Simulation summary

amorphous Ga-Zn-O with Ga:Zn = 1:2, Zn atom (bonded to 4 O; 3.96 Å from the defect) at an O vacancy holding one H (charge -1; as H on metal; the missing O was bonded to 1 Ga and 3 Zn; nearest metals Ga at 1.7 Å, Zn at 1.9 Å, Zn at 2.1 Å, Zn at 2.3 Å and Ga at 3.5 Å) by LAK on r2SCAN geometries (remark: such values missed their lab check; a learned potential made the glass; metals trap two of the electrons, and in HSE06 such forms are almost never as stable as charge +1) → C_Q (e²qQ/h) of ⁶⁷Zn 15.6 MHz
non-crystalline In–Ga–Zn oxide with [In]:[Ga]:[Zn] = 1:4:1, Zn atom (bonded to 4 O; to 5 O without the defect; 2.89 Å from the defect) at interstitial H (charge -1; as a hydroxyl; nearest metals Ga at 2.5 Å, Ga at 2.5 Å, Ga at 2.7 Å, Ga at 2.9 Å and Zn at 2.9 Å) by r²SCAN (remark: such values missed their lab check; a learned potential made the glass; metals trap two of the electrons, and in HSE06 such forms are almost never as stable as charge +1; includes a lasting rearrangement of the glass) → C_Q (e²qQ/h) of ⁶⁷Zn -16.7 MHz, electric-field-gradient (EFG) asymmetry η 0.68
amorphous In-Zn-O with In:Zn = 1:1, Zn atom (bonded to 4 O; 2.78 Å from the defect) at interstitial H (charge -1; as a hydroxyl; nearest metals Zn at 2.5 Å, In at 2.6 Å, In at 2.8 Å, Zn at 2.8 Å and In at 3.5 Å) by r²SCAN (remark: such values missed their lab check; a learned potential made the glass; it may ionize in a larger cell; metals trap two of the electrons, and in HSE06 such forms are almost never as stable as charge +1; includes a lasting rearrangement of the glass) → C_Q (e²qQ/h) of ⁶⁷Zn -22.4 MHz, electric-field-gradient (EFG) asymmetry η 0.50
amorphous In-Zn-O with In:Zn = 2:1, Zn atom (bonded to 4 O; 2.51 Å from the defect) at two interstitial H from a split H2 (charge 0; as one H on metal and a hydroxyl; the metals nearest to either H are Zn at 1.8 Å, In at 2.0 Å, Zn at 2.5 Å, In at 2.6 Å and In at 2.6 Å) by r²SCAN (remark: such values missed their lab check; a learned potential made the glass) → C_Q (e²qQ/h) of ⁶⁷Zn 29.3 MHz, electric-field-gradient (EFG) asymmetry η 0.72
amorphous In-Zn-O with In:Zn = 1:2, Zn atom (bonded to 4 O at 1.92 to 2.11 Å), defect-free quenched configuration #3 by LAK on r2SCAN geometries (remark: such values missed their lab check; a learned potential made the glass) → C_Q (e²qQ/h) of ⁶⁷Zn -24.1 MHz
amorphous In-Ga-Zn oxide (In:Ga:Zn = 2:1:1), Zn atom (bonded to 4 O at 1.91 to 2.12 Å), defect-free, quenched sample 8 by LAK on r2SCAN geometries (remark: such values missed their lab check; a learned potential made the glass; the sign means little, as η is near 1) → C_Q (e²qQ/h) of ⁶⁷Zn -22.6 MHz
non-crystalline In–Ga–Zn oxide with [In]:[Ga]:[Zn] = 1:3:2, Zn atom (bonded to 4 O; 3.46 Å from the defect) at an O vacancy with one H 3.9 Å away (charge -1; as H on metal; the missing O was bonded to 2 Ga and 1 Zn; the metals nearest to the vacant site are Zn at 1.2 Å, Ga at 1.8 Å, Ga at 2.2 Å, Zn at 3.1 Å and Zn at 3.6 Å) by HSE06 on r2SCAN geometries (remark: such values missed their lab check; a learned potential made the glass; metals trap two of the electrons, and in HSE06 such forms are almost never as stable as charge +1; includes a lasting rearrangement of the glass) → C_Q (e²qQ/h) of ⁶⁷Zn -20.2 MHz
amorphous Ga-Zn-O with Ga:Zn = 5:1, Zn atom (bonded to 4 O and 1 H; to 5 O without the defect; 2.20 Å from the defect) at an O vacancy with one H 2.9 Å away (charge -1; as H on metal; the missing O was bonded to 3 Ga; the metals nearest to the vacant site are Ga at 1.5 Å, Ga at 1.6 Å, Ga at 2.1 Å, Ga at 3.1 Å and Ga at 3.5 Å) by HSE06 on r2SCAN geometries (remark: such values missed their lab check; a learned potential made the glass; metals trap two of the electrons) → C_Q (e²qQ/h) of ⁶⁷Zn -28.6 MHz